crystal; symmetry; theory; remark; highest zone-center phonon frequency [cm-1]
Pt₂Cl₅F₃; Cm; DFT (r2SCAN); without LO-TO splitting; 639